Calculated properties

PBEsol predicts that FeHf2NbO8 in Cmm2 has a heat of formation of -2.83 eV per atom. TPSS gives tetragonal PbCdH4 in P4/mmm (remark: doubtful: it includes the strain energy of another functional's geometry) a heat of formation of 0.50 eV per atom. r2SCAN+rVV10 gives monoclinic ordered ZrS1.25Te0.75 in Pm (remark: doubtful: it includes the strain energy of another functional's geometry) a heat of formation of -1.54 eV per atom. In the lab, CdTe (ZnS type, F-43m) shows a formation enthalpy of -24.33 kcal/mol (298 K). PBE+D3 gives rock-salt cadmium(II) telluride (remark: doubtful: it includes the strain energy of another functional's geometry) a heat of formation of -0.30 eV per atom.